First-principles data

| crystal | space group | case | method | bulk modulus [GPa] |
|---|---|---|---|---|
| YPd₂Si₂ | I4/mmm | on the lattice of YNi2Si2 | PET-MAD-S 1.6 (machine-learned potential) | 228 |
| ScGa₂Y₃N₆ | C2/m | - | SevenNet-0 (machine-learned potential) | 171 |
| ZrPbSi₃Ge₅ | P1 | - | PET-OMat-S (machine-learned potential) | 54 |
| RuNbMo₂O₁₀ | P4mm | - | PET-OMat-S (machine-learned potential) | 110 |
| PdPtBr4 | Pc | - | PBEsol | 11 |
| Ga2TeSe | R3m | - | r2SCAN+D3(BJ) | 28 |
| pyrochlore Y₂Mn₂O₇ | - | - | PBEsol | 210 |
| sulvanite-type Cu₃NbS₄ | P4̄3m | - | r2SCAN | 42 |